First-principles data

hexagonal potassium gold mercury carbide K3AuHgC16 in P-6m2; r2SCAN, for the best-conducting or the mean polarisation; ħω_p of the lowest plasmon (most conductive polarisation or polarisation average): 1.87 eV
rhombohedral lithium nickel silicide Li2NiSi in R-3m; r2SCAN, for the best-conducting or the mean polarisation; ħω_p of the lowest plasmon (most conductive polarisation or polarisation average): 16.58 eV
cubic intermetallic LuPt in Pm-3m, wavelength: 633, thickness: 10; PBEsol, for the best-conducting or the mean polarisation (remark: above a zero of ε1 at 2.71 eV that is too damped to count); ħω_p of the lowest plasmon (most conductive polarisation or polarisation average): 11.28 eV
tetragonal BiAc2Po in P4/mmm, wavelength: 633, thickness: 10; r2SCAN, for the best-conducting or the mean polarisation; ħω_p of the lowest plasmon (most conductive polarisation or polarisation average): 1.19 eV
cubic thorium telluride ThTe in Fm-3m; r2SCAN, for the best-conducting or the mean polarisation; ħω_p of the lowest plasmon (most conductive polarisation or polarisation average): 11.70 eV
CsCl-type AlRu, wavelength: 800, thickness: 10; PBEsol, for the best-conducting or the mean polarisation; ħω_p of the lowest plasmon (most conductive polarisation or polarisation average): 22.34 eV
YTe in Pm-3m, wavelength: 532, thickness: 10; PBEsol, for the best-conducting or the mean polarisation; ħω_p of the lowest plasmon (most conductive polarisation or polarisation average): 15.96 eV
tetragonal intermetallic SrPdSn3 in I4mm; r2SCAN, for the best-conducting or the mean polarisation; ħω_p of the lowest plasmon (most conductive polarisation or polarisation average): 12.40 eV
orthorhombic intermetallic CaMg4Pd in Cmcm, wavelength: 532, thickness: 10; PBEsol, for the best-conducting or the mean polarisation; ħω_p of the lowest plasmon (most conductive polarisation or polarisation average): 10.25 eV
hexagonal calcium mercury carbide CaHgC4 in P6/mmm; r2SCAN, for the best-conducting or the mean polarisation; ħω_p of the lowest plasmon (most conductive polarisation or polarisation average): 6.80 eV
orthorhombic intermetallic K2Au in Cmcm; r2SCAN, for the best-conducting or the mean polarisation (remark: above a zero of ε1 at 1.64 eV that is too damped to count); ħω_p of the lowest plasmon (most conductive polarisation or polarisation average): 2.22 eV
hexagonal intermetallic CaHg2 in P6/mmm; r2SCAN, for the best-conducting or the mean polarisation; ħω_p of the lowest plasmon (most conductive polarisation or polarisation average): 2.24 eV
rhombohedral Y3Se2I2 in R-3m; r2SCAN+rVV10, for the best-conducting or the mean polarisation; ħω_p of the lowest plasmon (most conductive polarisation or polarisation average): 2.49 eV
rhombohedral Pd2AsTe3Se3 in R3, wavelength: 633, thickness: 10; r2SCAN, for the best-conducting or the mean polarisation (remark: above a zero of ε1 at 6.16 eV that is too damped to count); ħω_p of the lowest plasmon (most conductive polarisation or polarisation average): 20.39 eV
hexagonal intermetallic Ca3Pt in P6_322; r2SCAN, for the best-conducting or the mean polarisation (remark: above a zero of ε1 at 3.35 eV that is too damped to count); ħω_p of the lowest plasmon (most conductive polarisation or polarisation average): 10.17 eV
Nb6Mo2C7 in P4332; r2SCAN, for the best-conducting or the mean polarisation (remark: above a zero of ε1 at 3.53 eV that is too damped to count); ħω_p of the lowest plasmon (most conductive polarisation or polarisation average): 23.53 eV
KNi2As2 in I4/mmm, wavelength: 633, thickness: 10; PBEsol, for the best-conducting or the mean polarisation (remark: above a zero of ε1 at 1.50 eV that is too damped to count); ħω_p of the lowest plasmon (most conductive polarisation or polarisation average): 14.60 eV
Th3Ru2Al4 in P-6; r2SCAN, for the best-conducting or the mean polarisation; ħω_p of the lowest plasmon (most conductive polarisation or polarisation average): 14.61 eV
trigonal Sn5Sb4Te3 in P3m1, wavelength: 633, thickness: 10; r2SCAN, for the best-conducting or the mean polarisation (remark: above a zero of ε1 at 0.71 eV that is too damped to count); ħω_p of the lowest plasmon (most conductive polarisation or polarisation average): 15.76 eV
NaLi3Hg2 in P6/mmm; r2SCAN, for the best-conducting or the mean polarisation; ħω_p of the lowest plasmon (most conductive polarisation or polarisation average): 5.57 eV
orthorhombic mercury tantalum sulfide HgTaS2 in Pbcm, wavelength: 1016, thickness: 10; r2SCAN, for the best-conducting or the mean polarisation; ħω_p of the lowest plasmon (most conductive polarisation or polarisation average): 2.07 eV
orthorhombic intermetallic Ta3Ru2Pt in Pmma; r2SCAN, for the best-conducting or the mean polarisation; ħω_p of the lowest plasmon (most conductive polarisation or polarisation average): 14.89 eV
tetragonal platinum zinc gallium germanide Pt6ZnGa8Ge3 in P-4m2; r2SCAN, for the best-conducting or the mean polarisation (remark: above a zero of ε1 at 6.03 eV that is too damped to count); ħω_p of the lowest plasmon (most conductive polarisation or polarisation average): 17.14 eV
tetragonal YGeTe4 in P4/nmm; r2SCAN+D4, for the best-conducting or the mean polarisation; ħω_p of the lowest plasmon (most conductive polarisation or polarisation average): 16.72 eV